[Ti(C7H4O3)(OH)2(H2O)2] in aqueous solution, distorted octahedral, singlet, ligand bound by 1 carboxyl O and 1 phenolic O; ligand, in any protonation state: salicylate
functional: ωB97M-V/SMD//B3LYP-D4 with no outer waters
Wiberg bond order from Ti to the ligand's phenolic O: 0.67
Wiberg bond index (WBI) for Ti–O(carboxyl): 0.64
minimum Ti–OH Wiberg bond order: 0.99
greatest Wiberg bond index from Ti to a hydroxido ligand: 1.03
smallest Wiberg bond order among the Ti–OH2 bonds: 0.22
largest Ti–water Wiberg bond order: 0.31